With r2SCAN + T-matrix and Boltzmann transport, we obtain for Se(O) in β-Ga₂O₃ (O_3c site (2 oct. Ga nearest neighbors), charge-neutral, defect conc. 1E20/cm³, 300 K, relaxation time approx.) (remark: this method missed its lab check) a frequency up to which the spectral thermal conductivity integrates to 50% of κ_lat of 2.1 THz and a Λph at 50% cumulative κph of 92 nm.
Calculations on Sn(Al) in zinc-blende AlAs (space group F4̄3m) (charge state +1, free-carrier scattering neglected, defect concentration 1 × 10²⁰ cm⁻³, T = 300 K, RTA) with PBEsol (partly with r2SCAN force constants) + T-matrix and Boltzmann transport (remark: the same calculation in r2SCAN missed its lab check on dopants that give free carriers; the defect's scattering is probably a little low) yield a frequency up to which the spectral thermal conductivity integrates to 50% of κ_lat of 1.7 THz and a Λph at 50% cumulative κph of 120 nm.